Formula	Space group	System	Method	Remark	Energy of formation [eV]
C2N3Zr5	I4/mmm	neutral carbon vacancy (V_C), 50 atoms per supercell, pure elements as reference	BEEF-vdW	doubtful: it includes the strain energy of another functional's geometry	1.27